Nb_Co defect 4.1 Å beneath the Al/Co-terminated (110) surface of CoAl | r2SCAN+rVV10 on rescaled rev-vdW-DF2 geometries (remark: the same calculation in rev-vdW-DF2 missed its lab check on pure metals; the slab may have a lower magnetic state) | reaction energy for substituting Nb for Co, consuming solid Nb and forming ferromagnetic solid Co: 3.04 eV
Ag substituting for one Si atom in the outermost layer of the Si/Ti-terminated C54-TiSi2(131) surface, lattice constants ordered a < b < c | rev-vdW-DF2 (remark: this method missed its lab check on pure metals) | ΔE_sub (Ag from Ag(s), Si to Si(s)): 1.01 eV | segregation energy ΔE_seg referenced to a like site 4.6 Å beneath the surface (negative values favour this site): -1.22 eV